Simulation summary

* W3MoS8, two-dimensional crystal, uniaxial strain of -2% in the sheet plane, transverse to the shortest primitive vector: PBEsol EA 3.92 eV
* ScCl3, sheet, on the lattice of FeCl3: HSE03 EA 3.87 eV